Computed values

trigonal Ga$_2$Ir$_2$LaSr [P-3m1], platinum atom occupying an iridium lattice site (Pt$_{\mathrm{Ir}}$), sublattice concentration 1/8 by r²SCAN+SOC -> density of states within about 0.4 eV of the Fermi level 0.556 states/eV per atom
tetragonal Pt$_3$MnLa$_2$As$_4$ [P-4m2] by HISS (remark: not the ground state) -> density of states within about 0.4 eV of the Fermi level 0.214 states/eV per atom, spin polarisation near the Fermi level 8.19 %, largest spin moment on one atom 4.396 μB
La2Pt4PdGa3 [C222], Sn substituting for Ga (8-fold site), 1 in 9 by HSE -> density of states within about 0.4 eV of the Fermi level 0.369 states/eV per atom
cubic Al$_2$Pd [Fm-3m], indium atom occupying an aluminum lattice site (In$_{\mathrm{Al}}$), sublattice concentration 1/32 by r²SCAN+rVV10+SOC (remark: doubtful) -> density of states within about 0.4 eV of the Fermi level 0.329 states/eV per atom
monoclinic Cu$_4$Pd [C2/m] by rev-vdW-DF2 -> density of states within about 0.4 eV of the Fermi level 0.316 states/eV per atom
cubic FeBaO$_3$, boron atom occupying an oxygen lattice site (B$_{\mathrm{O}}$), sublattice concentration 1/24 by r²SCAN -> density of states within about 0.4 eV of the Fermi level 0.106 states/eV per atom, spin polarisation near the Fermi level -26.63 %, net spin moment of the cell 35 μB, largest spin moment on one atom 3.841 μB
orthorhombic IrRu$_5$MoW [Amm2] by GGA-PBEsol -> density of states within about 0.4 eV of the Fermi level 0.853 states/eV per atom
hexagonal Al$_2$Pt$_3$Mg$_3$ [P6$_3$/mcm], neutral platinum interstitial (Pt$_{\mathrm{i}}$), calculated in a cell of 32 atoms by GGA-PBEsol -> density of states within about 0.4 eV of the Fermi level 0.355 states/eV per atom
tetragonal Ni$_5$MnSb [P4/mmm], rhenium atom occupying a manganese lattice site (Re$_{\mathrm{Mn}}$), sublattice concentration 1/4 by BEEF-vdW -> density of states within about 0.4 eV of the Fermi level 0.780 states/eV per atom, spin polarisation near the Fermi level 8.95 %, net spin moment of the cell 14.8 μB, largest spin moment on one atom 3.400 μB
cubic IrFe$_4$Cr [F-43m] by r²SCAN (remark: doubtful: the cells may be in different spin or electronic states, so their differences needn't come from the stated change) -> density of states within about 0.4 eV of the Fermi level 1.105 states/eV per atom, spin polarisation near the Fermi level 27.58 %, largest spin moment on one atom 2.642 μB
cubic Nb$_4$Sr$_3$O$_{12}$ [Im-3], tantalum atom occupying a niobium lattice site (Ta$_{\mathrm{Nb}}$), sublattice concentration 1/8 by optB88-vdW -> density of states within about 0.4 eV of the Fermi level 0.178 states/eV per atom
Fe3CoPtNi3 [Pmm2] by r²SCAN -> density of states within about 0.4 eV of the Fermi level 0.684 states/eV per atom, spin polarisation near the Fermi level -62.01 %, largest spin moment on one atom 3.181 μB
tetragonal Ni$_4$Pt$_4$Co [I4/mmm] by OFR2 -> density of states within about 0.4 eV of the Fermi level 1.289 states/eV per atom, spin polarisation near the Fermi level -52.86 %, largest spin moment on one atom 1.947 μB
hexagonal Nb$_3$Ta$_2$CN$_4$ [P-6m2], vanadium atom occupying a niobium lattice site (site 2 of 2), sublattice concentration 1/12 by mBEEF -> density of states within about 0.4 eV of the Fermi level 0.303 states/eV per atom
trigonal Cu$_8$Mg$_3$Sr [P3m1], nickel atom occupying a copper lattice site (Ni$_{\mathrm{Cu}}$) (next to 6 Cu, 3 Mg and 3 Sr), sublattice concentration 1/24 by r²SCAN -> density of states within about 0.4 eV of the Fermi level 0.349 states/eV per atom
Ti4Nb4Mo4CoCu3 [P-43m] by AM05 -> density of states within about 0.4 eV of the Fermi level 0.905 states/eV per atom, spin polarisation near the Fermi level -0.77 %, largest spin moment on one atom 0.638 μB
orthorhombic Sn$_5$Ag [Fmmm], neutral tin-on-silver antisite (Sn$_{\mathrm{Ag}}$), calculated in a cell of 24 atoms by r²SCAN -> density of states within about 0.4 eV of the Fermi level 0.440 states/eV per atom
tetragonal Ir$_3$MgSr$_2$Sb$_4$ [P-4m2], neutral antimony-on-iridium antisite (Sb$_{\mathrm{Ir}}$) (4-fold site), calculated in a cell of 30 atoms by rMS-RPBEl -> density of states within about 0.4 eV of the Fermi level 0.389 states/eV per atom
orthorhombic CuSc$_2$Si$_3$ [Fmmm], yttrium atom occupying a scandium lattice site (Y$_{\mathrm{Sc}}$) (next to 2 Cu and 10 Si), sublattice concentration 1/12 by HSE -> density of states within about 0.4 eV of the Fermi level 0.258 states/eV per atom
monoclinic Ga$_2$Nb$_3$Ta$_3$N$_2$ [Cm] by r²SCAN -> density of states within about 0.4 eV of the Fermi level 0.413 states/eV per atom, shear modulus (Hill average) 104.3 GPa, Young's modulus (Hill average) 272.1 GPa, energy of mixing from Ta3GaN and Nb3GaN in the Cmcm structure -6.029 meV/atom, Poisson's ratio (Hill average) 0.304, longitudinal speed of sound in a polycrystal 5.699 km/s
tetragonal ZrTi$_2$CrN$_4$ [P4/mmm], neutral vacancy on the nitrogen sublattice (V$_{\mathrm{N}}$) (next to 4 Ti and 2 Zr), calculated in a cell of 32 atoms by r²SCAN -> density of states within about 0.4 eV of the Fermi level 0.394 states/eV per atom, spin polarisation near the Fermi level 7.83 %, largest spin moment on one atom 2.744 μB
orthorhombic Ni$_3$NbCa$_2$As$_4$ [C222] by HSEsol -> density of states within about 0.4 eV of the Fermi level 0.343 states/eV per atom
tetragonal Zn$_5$NiTi$_2$ [I4/mmm] by HSE -> density of states within about 0.4 eV of the Fermi level 0.494 states/eV per atom
tetragonal Cu$_6$YGe$_2$ [P4/mmm], neutral vacancy on the copper sublattice (V$_{\mathrm{Cu}}$) (6-fold site), calculated in a cell of 36 atoms by HSE -> density of states within about 0.4 eV of the Fermi level 0.262 states/eV per atom
tetragonal Ni$_6$PdPt$_2$ [P4$_2$/mnm], zinc atom occupying a palladium lattice site (Zn$_{\mathrm{Pd}}$), sublattice concentration 1/4 by GGA-PBEsol -> density of states within about 0.4 eV of the Fermi level 1.429 states/eV per atom, spin polarisation near the Fermi level -53.79 %, largest spin moment on one atom 0.738 μB
TiCu2Al [Fm-3m] by GGA-PBEsol -> density of states within about 0.4 eV of the Fermi level 0.445 states/eV per atom
monoclinic Al$_4$Cu$_3$Pt$_2$ [P2/m], neutral vacancy on the copper sublattice (V$_{\mathrm{Cu}}$) (next to 5 Al, 2 Cu and 3 Pt), calculated in a cell of 36 atoms by HSE -> density of states within about 0.4 eV of the Fermi level 0.299 states/eV per atom
cubic InAuNi$_4$ [F-43m] by rVV10 (remark: not the ground state; doubtful) -> density of states within about 0.4 eV of the Fermi level 1.172 states/eV per atom
monoclinic RhFeLa$_2$Si$_4$ [Pm] by GGA-PBEsol -> density of states within about 0.4 eV of the Fermi level 0.488 states/eV per atom
hexagonal BaSi$_2$ [P6/mmm], palladium atom occupying a silicon lattice site (Pd$_{\mathrm{Si}}$), sublattice concentration 1/24 by r²SCAN-L -> density of states within about 0.4 eV of the Fermi level 0.470 states/eV per atom
tetragonal Al$_4$CuIr$_3$ [P4/mmm], neutral interstitial nitrogen atom (N$_{\mathrm{i}}$), calculated in a cell of 32 atoms by r²SCAN (remark: doubtful: the average over energy may be far from the value at the Fermi level itself, and can even change the other way) -> density of states within about 0.4 eV of the Fermi level 0.192 states/eV per atom
Fe6GaGe [P4/mmm], Pb substituting for Ge, 1 in 4 by TASK -> density of states within about 0.4 eV of the Fermi level 0.543 states/eV per atom, spin polarisation near the Fermi level -38.34 %, net spin moment of the cell 64.35 μB, largest spin moment on one atom 2.799 μB